single-layer GeSe with the SnS-type structure (uniform polarization reversal at fixed lattice, at the transition state) was studied in r2SCAN+rVV10 (remark: not checked against measurements), where its length of the shortest Ge–Se bond at the 5-coordinated Ge site equals 2.47 angstrom and its longest Ge–Se bond distance at the 5-coordinate Ge site equals 3.39 angstrom.